## HgIn₇ (space group Fm3̄m)
LAK results
density of states within about 0.2 eV of the Fermi energy: 0.346 states/eV per atom

## YPd₂Al (space group P6₃/mmc)
MS-PBEl results
density of states within about 0.2 eV of the Fermi energy: 0.575 states/eV per atom

## Pd₃Ge (space group Fm3̄m)
HSE results
density of states within about 0.2 eV of the Fermi energy: 0.352 states/eV per atom
average Fermi velocity: 9.622 10⁵ m/s

## EuZnIn (space group Imm2), +1.6% biaxial strain in the (001) plane
HSE results
density of states within about 0.2 eV of the Fermi energy: 0.311 states/eV per atom
spin polarization near EF: 32.09 %
maximum local spin moment: 7.045 Bohr magnetons
energy difference ΔE with respect to the unstrained lattice: 3.503 meV per atom
direction-averaged in-plane stress σip (positive for tension): 1.252 GPa

## Mo2Cr3C2 (space group C2/m)
r²SCAN results
remark: doubtful: the average over energy may be far from the value at the Fermi level itself, and can even change the other way
density of states within about 0.2 eV of the Fermi energy: 0.665 states/eV per atom

## VSnGe (space group P3₁12)
GGA-PBEsol results
density of states within about 0.2 eV of the Fermi energy: 0.705 states/eV per atom
spin polarization near EF: 16.24 %
maximum local spin moment: 0.270 Bohr magnetons

## ZnSn₂Se₃ (space group I4/mmm), constrained to the CdSn₂Se₃ lattice
r²SCAN results
density of states within about 0.2 eV of the Fermi energy: 0.104 states/eV per atom

## W₂FeB₂ (space group P4/mbm), under uniaxial strain of +1.5% in the [001] direction
PBEsol+SOC results
density of states within about 0.2 eV of the Fermi energy: 0.517 states/eV per atom
maximum local spin moment: 1.494 Bohr magnetons
max. abs. orbital moment on a single atom: 0.104 Bohr magnetons

## Np₂Rh₂In (space group P4/mbm)
rVV10 results
density of states within about 0.2 eV of the Fermi energy: 1.890 states/eV per atom
spin polarization near EF: 67.43 %
maximum local spin moment: 3.261 Bohr magnetons

## AlBiTe (space group Cmc21), on the lattice of AlBiSe
vdW-DF2 results
density of states within about 0.2 eV of the Fermi energy: 0.215 states/eV per atom

## Zr₂VSb (space group P4/mmm)
optB88-vdW results
density of states within about 0.2 eV of the Fermi energy: 0.789 states/eV per atom
average Fermi velocity: 3.015 10⁵ m/s

## WSi (space group P2₁3)
HSEsol results
density of states within about 0.2 eV of the Fermi energy: 0.392 states/eV per atom